Task: estimate the SevenNet-l3i5+D3(BJ) (machine-learned potential) result for ordered InSe0.5S0.5 (space group P-6m2) (+2% equibiaxial strain in (0001)).
Answer: ΔE vs. the undeformed cell 6.192 meV atom⁻¹ and mean in-plane stress (negative in compression) 1.712 GPa

Task: estimate the BLYP result for ordered Hf0.5Zr0.5O2 (space group Pmmn) (uniaxial [010] strain of +1%).
Answer: ΔE vs. the undeformed cell 0.620 meV atom⁻¹ and axial stress under uniaxial loading (tensile positive) 1.840 GPa

Q: What does MEAM (force field) give for SiC3 (space group R3m) (+0.75% equibiaxial strain in (0001))?
A: The ΔE vs. the undeformed cell is 1.613 meV atom⁻¹ and the mean in-plane stress (negative in compression) is 4.682 GPa.

Q: What does MACE-MPA-0 (machine-learned potential) give for HfTiO4 (space group P2/c) (-0.5% uniaxial strain along [001])?
A: The ΔE vs. the undeformed cell is 0.205 meV atom⁻¹ and the axial stress under uniaxial loading (tensile positive) is -1.173 GPa.

Task: estimate the Stillinger-Weber (force field) result for Zn7S5Se2 (space group I-4m2) (+1.12% shear, axes [001] and [100]).
Answer: ΔE vs. the undeformed cell 0.259 meV atom⁻¹ and σ_shear 0.382 GPa

Q: What does GGA-PBE give for GaAlP2 (space group R3m) (+1.2% biaxial strain in the (0001) plane)?
A: The ΔE vs. the undeformed cell is 3.434 meV atom⁻¹ and the mean in-plane stress (negative in compression) is 2.123 GPa.

Task: estimate the GFN1-xTB (tight binding) result for Ti4C3N (space group R-3m) (+1.5% equibiaxial strain in (0001), other strain components zero).
Answer: ΔE vs. the undeformed cell 8.373 meV atom⁻¹ and mean in-plane stress (negative in compression) 8.501 GPa

Q: What does MACE-MPA-0+D3(BJ) (machine-learned potential) give for Ti2AlCuO6 (space group R3) (uniaxial [1-100] strain of -3%)?
A: The ΔE vs. the undeformed cell is 6.557 meV atom⁻¹ and the axial stress under uniaxial loading (tensile positive) is -6.973 GPa.

Q: What does PET-MAD-S 1.6 (machine-learned potential) give for ZnK3H5 (space group I4/mcm) (-1.5% equibiaxial strain in (001))?
A: The ΔE vs. the undeformed cell is 0.844 meV atom⁻¹ and the mean in-plane stress (negative in compression) is -0.541 GPa.

Q: What does SevenNet-0 (machine-learned potential) give for ordered Ba0.5Sr0.5RuO3 (space group Imm2) (+1% equibiaxial strain in (001), other strain components zero)?
A: The ΔE vs. the undeformed cell is 2.517 meV atom⁻¹ and the mean in-plane stress (negative in compression) is 3.024 GPa.

Q: What does PBE+D3(BJ) give for ordered W0.5Mo0.5S2 (space group P-6m2) (uniaxial [0001] strain of +2.4%)?
A: The ΔE vs. the undeformed cell is 1.498 meV atom⁻¹ and the axial stress under uniaxial loading (tensile positive) is 1.262 GPa.

Q: What does PET-OMAD-S (machine-learned potential) give for a two-dimensional (2D) nanosheet of SnMgS2 (uniaxial Δa/a_0 = +1%, with a the shortest lattice vector)?
A: The ΔE vs. the undeformed cell is 0.209 meV atom⁻¹ and the uniaxial stress (tension positive) is 0.218 N/m.

Task: estimate the GGA-PBE result for hexagonal LaCl3 (+3.6% equibiaxial strain in (0001)).
Answer: ΔE vs. the undeformed cell 6.072 meV atom⁻¹ and mean in-plane stress (negative in compression) 0.983 GPa

Q: What does GGA-PBEsol give for Ga2In4As3Sb3 (space group C2) (under uniaxial strain of +2.4% in the [001] direction, other dimensions fixed)?
A: The ΔE vs. the undeformed cell is 3.744 meV atom⁻¹ and the axial stress under uniaxial loading (tensile positive) is 1.745 GPa.

Task: estimate the GGA-PBE result for ordered Ga0.6Al0.4As0.6Sb0.4 (space group I-4m2) (uniaxial [110] strain of -0.75%).
Answer: ΔE vs. the undeformed cell 0.317 meV atom⁻¹ and axial stress under uniaxial loading (tensile positive) -0.480 GPa

Q: What does EAM (force field) give for NiAl7 (space group P-6m2) (+2.25% biaxial strain in the (0001) plane, other dimensions held) (remark: doubtful: it relaxed to a cell whose proportions differ from the given one's by over 8%)?
A: The ΔE vs. the undeformed cell is 8.984 meV atom⁻¹ and the mean in-plane stress (negative in compression) is 3.799 GPa.